According to PBEsol on HSE06 geometries, F on O's site next to Mg on Hf's site in monoclinic HfO2 (P21/c) (charge 0, spin 1/2, on the O site with 3 Hf at a mean 2.08 Å, about C1 symmetry) (remark: this charge is never the stable one) has a net spin on all the F atoms of 0.00 electrons, a net spin on all the Hf atoms of -0.03 electrons, a net spin on all the Mg atoms of 0.00 electrons and a net spin on all the O atoms of 1.03 electrons.